r2SCAN+rVV10 predicts that the etch step (*O)3SiF + HF(g) + iPrOH(g) → (*O)2SiF2 + *OH + CH3(CH(CH3)(OH))(g) (HF breaking the Si-O back bond, with iPrOH as the proton's relay) on α-cristobalite SiO2(101) surface with 4.9 single silanols/nm² (periodic slab with a lateral area of 1.63 nm²) (remark: so low a frequency is only rough) has a lower limit on the imaginary-mode frequency ν_i at the saddle point of 83 cm^-1.

r2SCAN+rVV10 gives the reaction Si-H* + Ru(C6H6)(chd) → Si-Ru(chd)(C6H6·H)* (Ru(C6H6)(chd) = (benzene)(1,3-cyclohexadiene)ruthenium) on Si(100)-(2×1), with one H on each dimer atom (1.18 nm² cell) (remark: an unconfirmed saddle) a lower bound on the saddle-point imaginary frequency of 498 cm^-1.